Calculated properties

1. amorphous InGaZnO$_{4}$ generated with a cooling rate of 3 K/ps, Zn atom (bonded to 4 O at 1.86 to 2.12 Å), quenched sample no. 1, free of defects: DFT (r2SCAN) (remark: such values missed their lab check; a learned potential made the glass) quadrupole coupling C_Q of ⁶⁷Zn 33.0 MHz, field-gradient asymmetry η 0.77